HfSn₂GeO₈ (Cmmm) | HISS | calculated largest spacing between adjacent energy levels near the Fermi level 4.759 eV | calculated E_LUMO − E_HOMO 4.759 eV
γ-TiAl (P4/mmm), Fe substituting for Al, 12.5% Fe | HSE12 (remark: doubtful: the cells may be in different spin or electronic states, so their differences needn't come from the stated change) | N(E) within ~0.4 eV of EF 0.324 states/eV per atom
ZnC2O4 (P21/c), Cd substituting for Zn, 1 in 4 | DFT-LDA (remark: doubtful: it includes the strain energy of another functional's geometry) | ΔE_sub 0.95 eV
Nb₄W₃Mo₂ (P-3m1) | r2SCAN meta-GGA | N(E) within ~0.2 eV of EF 0.508 states/eV per atom